Calculated properties

In$_{3}$Ga$_{5}$N$_{8}$ (space group #6)
functional: GFN1-xTB (tight binding)
bulk modulus: 91 GPa

MoZrN$_{2}$ (space group #123), on the lattice of HfZrN2
functional: DFT (PBEsol)
bulk modulus: 226 GPa